Computed values

formula & space group & theory & result \\
\hline
In4SbTe3 & I4/mmm & the Boltzmann equation for a metal (on r2SCAN's electron-phonon coupling, with PBEsol's spin-orbit correction) & electronic mean free path ℓ at T = 300 K from r²SCAN, with any spin–orbit coupling correction included 8.2 nm; intrinsic (phonon-limited) resistivity ρe-ph at T = 300 K (r²SCAN plus SOC correction, if any) 19.35 μΩ cm; 300 K resistivity of 8-nm-wide square nanowires from r2SCAN, corrected for spin-orbit interaction where applicable 29.8 μΩ cm; Drude relaxation time at 300 K (r2SCAN, with any spin-orbit correction) 7.0 fs; ρ_max/ρ_min over directions (r2SCAN, SOC-corrected where applicable) 1.07; phonon-limited resistivity at 300 K along the most conductive direction (r2SCAN, with any spin-orbit correction) 18.92 μΩ cm \\
ordered Hf0.25Zr0.75N & R-3m & the Boltzmann equation for a metal (on r2SCAN's electron-phonon coupling, with PBEsol's spin-orbit correction) & electronic mean free path ℓ at T = 300 K from r²SCAN, with any spin–orbit coupling correction included 4.6 nm; ρph(300 K) 17.46 μΩ cm; 300 K resistivity of 8-nm-wide square nanowires from r2SCAN, corrected for spin-orbit interaction where applicable 25.6 μΩ cm; Drude relaxation time at 300 K (r2SCAN, with any spin-orbit correction) 4.4 fs; ρ_max/ρ_min over directions (r2SCAN, SOC-corrected where applicable) 1.14; phonon-limited resistivity at 300 K along the most conductive direction (r2SCAN, with any spin-orbit correction) 16.77 μΩ cm \\
merenskyite (PdTe2) & - & the Boltzmann equation for a metal (on r2SCAN's electron-phonon coupling, with PBEsol's spin-orbit correction) & electronic mean free path ℓ at T = 300 K from r²SCAN, with any spin–orbit coupling correction included 6.1 nm; intrinsic (phonon-limited) resistivity ρe-ph at T = 300 K (r²SCAN plus SOC correction, if any) 27.78 μΩ cm; 300 K resistivity of 8-nm-wide square nanowires from r2SCAN, corrected for spin-orbit interaction where applicable 44.4 μΩ cm; Drude scattering time τ at 300 K 7.17 fs; ρ_max/ρ_min over directions (r2SCAN, SOC-corrected where applicable) 1.19; phonon-limited resistivity at 300 K along the most conductive direction (r2SCAN, with any spin-orbit correction) 26.33 μΩ cm \\
Ti5Si3C & P6_3/mcm & phonons alone in r2SCAN, at 300 K & electronic mean free path ℓ at T = 300 K from r²SCAN, with any spin–orbit coupling correction included 2.9 nm; intrinsic (phonon-limited) resistivity ρe-ph at T = 300 K (r²SCAN plus SOC correction, if any) 60.80 μΩ cm \\
Ta3B2 & P4/mbm & the Boltzmann equation for a metal (on r2SCAN's electron-phonon coupling, with PBEsol's spin-orbit correction) & electronic mean free path ℓ at T = 300 K from r²SCAN, with any spin–orbit coupling correction included 16.9 nm; ρph(300 K) 9.81 μΩ cm; 300 K resistivity of 8-nm-wide square nanowires from r2SCAN, corrected for spin-orbit interaction where applicable 20.5 μΩ cm; Drude relaxation time at 300 K (r2SCAN, with any spin-orbit correction) 23.8 fs; ρ_max/ρ_min over directions (r2SCAN, SOC-corrected where applicable) 1.77; phonon-limited resistivity at 300 K along the most conductive direction (r2SCAN, with any spin-orbit correction) 6.98 μΩ cm \\
Er2Mg2Ru & I4/mmm & phonons alone in r2SCAN, at 300 K & electronic mean free path ℓ at T = 300 K from r²SCAN, with any spin–orbit coupling correction included 14.5 nm; intrinsic (phonon-limited) resistivity ρe-ph at T = 300 K (r²SCAN plus SOC correction, if any) 11.46 μΩ cm \\
B2 ScAg & Pm-3m & phonons alone in r2SCAN, at 300 K & electronic mean free path ℓ at T = 300 K from r²SCAN, with any spin–orbit coupling correction included 5.0 nm; ρph(300 K) 20.42 μΩ cm \\
Ti2ZnN & Cmcm & phonons alone in r2SCAN, at 300 K & electronic mean free path ℓ at T = 300 K from r²SCAN, with any spin–orbit coupling correction included 3.8 nm; intrinsic (phonon-limited) resistivity ρe-ph at T = 300 K (r²SCAN plus SOC correction, if any) 54.64 μΩ cm \\
WSi & P4/nmm & the Boltzmann equation for a metal (on r2SCAN's electron-phonon coupling, with PBEsol's spin-orbit correction) & electronic mean free path ℓ at T = 300 K from r²SCAN, with any spin–orbit coupling correction included 17.9 nm; ρph(300 K) 17.03 μΩ cm; 300 K resistivity of 8-nm-wide square nanowires from r2SCAN, corrected for spin-orbit interaction where applicable 46.8 μΩ cm; Drude relaxation time at 300 K (r2SCAN, with any spin-orbit correction) 29.5 fs; ρ_max/ρ_min over directions (r2SCAN, SOC-corrected where applicable) 1.02; phonon-limited resistivity at 300 K along the most conductive direction (r2SCAN, with any spin-orbit correction) 16.90 μΩ cm \\
TiMo7 & Im-3m & phonons alone in r2SCAN, at 300 K & electronic mean free path ℓ at T = 300 K from r²SCAN, with any spin–orbit coupling correction included 16.8 nm; ρph(300 K) 5.62 μΩ cm \\
Y3C & Immm & phonons alone in r2SCAN, at 300 K & electronic mean free path ℓ at T = 300 K from r²SCAN, with any spin–orbit coupling correction included 2.1 nm; intrinsic (phonon-limited) resistivity ρe-ph at T = 300 K (r²SCAN plus SOC correction, if any) 97.68 μΩ cm \\
Sc4S3 & Cmmm & phonons alone in r2SCAN, at 300 K & electronic mean free path ℓ at T = 300 K from r²SCAN, with any spin–orbit coupling correction included 5.1 nm; ρph(300 K) 47.82 μΩ cm \\
HfCuSi2 & P4/nmm & the Boltzmann equation for a metal (on r2SCAN's electron-phonon coupling, with PBEsol's spin-orbit correction) & electronic mean free path ℓ at T = 300 K from r²SCAN, with any spin–orbit coupling correction included 8.1 nm; ρph(300 K) 20.76 μΩ cm; 300 K resistivity of 8-nm-wide square nanowires from r2SCAN, corrected for spin-orbit interaction where applicable 35.0 μΩ cm; Drude relaxation time at 300 K (r2SCAN, with any spin-orbit correction) 11.7 fs; ρ_max/ρ_min over directions (r2SCAN, SOC-corrected where applicable) 1.79; phonon-limited resistivity at 300 K along the most conductive direction (r2SCAN, with any spin-orbit correction) 17.70 μΩ cm \\
Al8Si & I4/mmm & phonons alone in r2SCAN, at 300 K & electronic mean free path ℓ at T = 300 K from r²SCAN, with any spin–orbit coupling correction included 15.1 nm; ρph(300 K) 4.37 μΩ cm \\
Rb3Au7 & Cmmm & the Boltzmann equation for a metal (on r2SCAN's electron-phonon coupling, with PBEsol's spin-orbit correction) & electronic mean free path ℓ at T = 300 K from r²SCAN, with any spin–orbit coupling correction included 10.0 nm; intrinsic (phonon-limited) resistivity ρe-ph at T = 300 K (r²SCAN plus SOC correction, if any) 40.76 μΩ cm; 300 K resistivity of 8-nm-wide square nanowires from r2SCAN, corrected for spin-orbit interaction where applicable 38.3 μΩ cm; Drude relaxation time at 300 K (r2SCAN, with any spin-orbit correction) 12.2 fs; ρ_max/ρ_min over crystal directions 4.04; phonon-limited resistivity along the most conductive direction at 300 K 21.94 μΩ cm \\
Ti2Mo2C3 & C2/m & phonons alone in r2SCAN, at 300 K & electronic mean free path ℓ at T = 300 K from r²SCAN, with any spin–orbit coupling correction included 7.5 nm; intrinsic (phonon-limited) resistivity ρe-ph at T = 300 K (r²SCAN plus SOC correction, if any) 21.45 μΩ cm \\